First-principles data

Q: What does DFT-LDA give for a neutral Al-on-Ga antisite defect (site 3 of 4) in ordered Ga$_{0.5}$Al$_{0.5}$P$_{0.875}$As$_{0.125}$ [R3m, #160] (48-atom cell, from the pure elements) (remark: doubtful: it includes the strain energy of another functional's geometry)?
A: The formation energy is -0.43 eV.

Q: What does HISS give for a two-dimensional (2D) nanosheet of silicon monoselenide [Cmc2$_{1}$, #36] (3 layers)?
A: The mean electron effective mass is 0.27 m_e.

Q: What does HISS give for the (010) surface of MoRhP [Pnma, #62] (7.8 Å film)?
A: The calculated band gap is 0.00 eV.

Q: What does HSEsol give for the (110) surface of V2Cr2GaSe8 [Imm2] (5.0 Å film)?
A: The net magnetic moment is 0.69 μB/atom.

Q: What does PBEsol+DMFT give for Mo substituting for Al in chalcopyrite AgAlS2 [I-42d] (1 in 10)?
A: The largest lasting moment of a d shell in the paramagnet is 1.077 μB and the largest instantaneous moment of a d shell is 1.705 μB.

Q: What does HSE give for the (10-11) surface of MnSn [P6/mmm] (10.6 Å film)?
A: The work function is 4.36 eV.

Task: estimate the r²SCAN result for the (110) surface of Ga2PSb [I-42d] (12.3 Å film).
Answer: calculated smallest direct gap 1.452 eV

Q: What does r²SCAN give for the (110) surface of Sr$_{2}$InSn [Fm$\bar{3}$m, #225] (11.3 Å film)?
A: The work function is 3.04 eV.

Q: What does vdW-DF3-opt1 give for a Te dopant on a Ge site in rutile germanium oxide (1 in 8)?
A: The calculated widest gap near the Fermi level is 0.689 eV and the calculated gap between filled and empty levels is 0.689 eV.
Experimentally, undoped GeO2 (rutile, P42/mnm) has a band gap of 4.68 eV.

Task: estimate the HISS result for a neutral P-on-Br antisite defect in Zn$_{2}$PBr [I$\bar{4}$2d, #122] (32-atom cell).
Answer: calculated widest gap near the Fermi level 2.491 eV, calculated gap between filled and empty levels 0.000 eV and largest spin moment on one atom 0.548 μB

Task: estimate the PET-MAD-S 1.6 (machine-learned potential) result for Hf$_{2}$ZrN [C2/m, #12].
Answer: volume 17.5 Å³/atom

Task: estimate the r2SCAN+D3(BJ) result for a two-dimensional (2D) nanosheet of NpSe$_{3}$ [P2$_{1}$/m, #11] (1 layer) (remark: doubtful).
Answer: work function 5.32 eV

Task: estimate the HSE result for the (101) surface of Zr$_{4}$NiGa [P4/mcc, #124] (4.1 Å film) (remark: doubtful: it includes the strain energy of another functional's geometry).
Answer: surface energy 1.75 J/m2

Q: What does GGA-PBEsol give for the (110) surface of Y$_{3}$Au$_{2}$Ge$_{4}$ [C2/m, #12] (8.0 Å film)?
A: The surface energy is 1.05 J/m2.

Task: estimate the r²SCAN result for Ti5NiGa4 [P4/mmm].
Answer: density of states within about 0.2 eV of the Fermi level 0.747 states/eV per atom

Task: estimate the r²SCAN result for the (100) surface of Cr$_{5}$Co [Cmmm, #65] (4.0 Å film) (remark: doubtful: the cells may be in different spin or electronic states, so their differences needn't come from the stated change).
Answer: density of states within about 0.2 eV of the Fermi level 1.182 states/eV per atom, spin polarisation near the Fermi level -6.49 % and largest spin moment on one atom 1.777 μB